First-principles data

PBEsol run on Ni₇Li₃ [C2/m, No. 12] finished: lattice constant a = 12.32 Å, lattice constant b = 3.534 Å, lattice constant c = 4.881 Å, density = 6.823 g/cm³, mean distance to the nearest neighbour = 2.393 Å, β of the conventional cell = 98.59 °
vdW-DF3-opt1 run on hexagonal tungsten silicide, ε_[0001] = +2%, uniaxial finished: energy relative to the unstrained cell = 5.075 meV/atom, uniaxial stress, positive in tension = 6.107 GPa
SevenNet-0 (machine-learned potential) run on CuSbAs₂ [I-42d, No. 122], +3% (001) biaxial strain finished: volume = 25.2 Å³/atom
AM05 run on LaCuS3 [R-3c] finished: energy of formation = -1.08 eV/atom
HSE06 run on CrPt₉Ag₂ [P4/mmm, No. 123] (remark: doubtful: it includes the strain energy of another functional's geometry) finished: energy of formation = -0.12 eV/atom
r2SCAN run on ZrCo2Ge3 [I4/mmm], -1% biaxial strain in the (001) plane finished: lattice constant a = 3.876 Å, lattice constant c = 23.89 Å, density = 7.901 g/cm³, mean distance to the nearest neighbour = 2.373 Å, shortest distance from Co to its first shell of neighbours = 2.250 Å, longest distance from Co to its first shell of neighbours = 2.345 Å
PBEsol run on CaIrPb₂ [Cmcm, No. 63], +1% (001) biaxial strain finished: density of states within about 0.2 eV of the Fermi level = 0.505 states/eV per atom, energy relative to the unstrained cell = 1.014 meV/atom, mean in-plane stress, positive in tension = 0.719 GPa
mBJ run on mercury(II) tungstate [I4₁/a, No. 88] finished: mean electron mass = 0.76 m_e
v2-sregTM run on Ni₄AuSn [C2/m, No. 12], lattice fixed to that of Ni₄CuSn finished: computed band gap = 0.00 eV
PET-MAD-S 1.6 (machine-learned potential) run on La3Ni2S6 [I4/mmm] finished: shear modulus (Hill average) = 29.54 GPa, Young's modulus (Hill average) = 78.29 GPa, elastic constant C11 = 117.8 GPa, elastic constant C12 = 73.45 GPa, elastic constant C13 = 40.55 GPa, elastic constant C33 = 128.4 GPa
HSEsol run on Pb5S2SeTe2 [I4mm], at 6 GPa (remark: doubtful: the gap is so narrow that the bands may be crossed or inverted) finished: computed smallest direct gap = 0.196 eV
r2SCAN run on VFeCoGe [P4mm, No. 99] finished: volume = 12.0 Å³/atom
MACE-MPA-0 (machine-learned potential) run on MnCu₂Sn [I4/mmm, No. 139] (remark: not the ground state) finished: bulk modulus = 96 GPa
LDA run on CuPdCo2O4 [P2/m] (remark: doubtful: it includes the strain energy of another functional's geometry) finished: energy of formation = -1.14 eV/atom
rVV10 run on C₁₆H₂₂Br₆F₂As₂Sn [P-1, No. 2] finished: mean electron mass = 1.59 m_e
LDA run on Sc₉In₂GaN₃ [P-3m1, No. 164] (remark: doubtful: it includes the strain energy of another functional's geometry) finished: energy of formation = -1.45 eV/atom